We ran r2SCAN meta-GGA on LiAmSe2 (R-3m) and found that its average Li Bader charge is 0.91 e, its average Am Bader charge is 1.62 e and its average Se Bader charge is -1.26 e.
We ran r2SCAN+rVV10 on C22H12N4 (P-1) and found that its average C Bader charge is 0.18 e, its average H Bader charge is 0.08 e and its average N Bader charge is -1.23 e.